Simulation summary

Σ13 (0001) twist grain boundary in hcp Ru by DFT (r2SCAN) → minimum Ru-Ru distance 2.44 angstrom
ruthenium occupying aluminum sites at a Σ7 (321)/[-111] symmetrical tilt boundary in RuAl with the CsCl structure, GB solute coverage = 1.0 atoms nm⁻² by DFT (r2SCAN) → minimum Ru-Ru distance 2.40 angstrom, shortest Ru–Al interatomic distance 2.74 angstrom, Q_Bader of solute Ru -0.26 e, expansion normal to the boundary relative to the clean boundary 0.03 angstrom